Computed values

LAK on r2SCAN geometries predicts that an O atom (bonded to 1 Ga and 2 Zn; 1.76 Å from the defect) at interstitial H (charge +1; as a hydroxyl; nearest metals Ga at 2.4 Å, Ga at 2.5 Å, Zn at 2.9 Å, Zn at 3.1 Å and Ga at 3.2 Å) in low-density amorphous InGaZnO₄ (5.24 g/cm³) (remark: such values missed their lab check; a learned potential made the glass) has a ¹⁷O C_Q of 3.09 MHz. LAK on r2SCAN geometries predicts that an O atom (bonded to 2 In and 2 Zn; 2.66 Å from the defect) at interstitial H (charge -1; as H on metal; nearest metals Zn at 1.6 Å, Zn at 1.7 Å, In at 3.0 Å, Zn at 3.3 Å and In at 3.4 Å) in amorphous indium zinc oxide with an atomic In:Zn ratio of 2:1 (remark: such values missed their lab check; a learned potential made the glass; usually not the lowest form at this charge; the sign means little, as η is near 1) has a ¹⁷O C_Q of 2.83 MHz.